YScAl2N4 [Pmm2] (-1% biaxial strain in the (001) plane) was studied in DFT-PBE, where its longest distance from N to its first shell of neighbours equals 2.355 Å and its strain normal to the (001) plane equals 0.450 %.
Within DFT-PBE, Ge3Sn3N8 [Pm] (+1% uniaxial strain along [001]) is found to have a longest distance from N to its first shell of neighbours of 2.101 Å and a mean transverse strain of -0.304 %.
ordered Ta0.4Nb0.6N [C2/m] (at 4 GPa) was studied in DFT (r2SCAN), where its longest distance from N to its first shell of neighbours equals 2.258 Å and its change in volume equals -1.205 %.
Within DFT-PBEsol, Ge3Si3N8 [C2] (+1% biaxial strain in the (010) plane) is found to have a longest distance from N to its first shell of neighbours of 1.872 Å and a strain normal to the (010) plane of -1.097 %.
Hf2TiNbN4 [Cmmm] (+0.5% biaxial strain in the (001) plane) was studied in DFT-PBEsol, where its longest distance from N to its first shell of neighbours equals 2.258 Å and its strain normal to the (001) plane equals -0.341 %.
Within DFT-PBEsol, Sc5In2GaN8 [Cm] (+0.75% uniaxial strain along [100]) is found to have a longest distance from N to its first shell of neighbours of 2.345 Å and a mean transverse strain of -0.150 %.
Ta3CN2 [Pmm2] (-1.6% uniaxial strain along [100]) was studied in DFT-PBEsol, where its longest distance from N to its first shell of neighbours equals 2.167 Å and its mean transverse strain equals 0.337 %.
Sc4InAl2GaN8 [P2/m] (+2% uniaxial strain along [010]) was studied in DFT-PBEsol, where its longest distance from N to its first shell of neighbours equals 2.325 Å and its mean transverse strain equals -0.393 %.